First-principles data

- non-crystalline In–Ga–Zn oxide with [In]:[Ga]:[Zn] = 1:3:6, O atom (bonded to 1 In, 1 Ga and 2 Zn; 2.48 Å from the defect) at interstitial H (charge +1; as a hydroxyl; nearest metals Ga at 2.4 Å, Zn at 2.4 Å, Ga at 2.6 Å, In at 2.9 Å and Ga at 3.1 Å): r2SCAN meta-GGA (remark: such values missed their lab check; a learned potential made the glass) C_Q(¹⁷O) 2.72 MHz, electric field gradient asymmetry parameter 0.75
- reduced-density amorphous InGaZnO4 (ρ = 4.75 g cm⁻³), O atom (bonded to 1 In, 1 Ga and 1 Zn; 3.42 Å from the defect) at interstitial H (charge -1; as H on metal; nearest metals Ga at 1.6 Å, In at 2.6 Å, Zn at 2.7 Å, In at 3.4 Å and Ga at 3.6 Å): HSE06 on r2SCAN geometries (remark: such values missed their lab check; a learned potential made the glass; usually not the lowest form at this charge) C_Q(¹⁷O) 4.71 MHz